{"compound": "intermetallic TaRe₂", "space_group": "I4/mmm, No. 139", "method": "PET-OMat-S (machine-learned potential)", "remark": "without LO-TO splitting", "ω_max(Γ) [cm-1]": 194}
{"compound": "rhombohedral Sb", "space_group": "R-3m", "system": "-1% biaxial strain in the (0001) plane", "method": "LDA", "remark": "doubtful", "density of states within about 0.2 eV of the Fermi energy [states/eV per atom]": 0.095}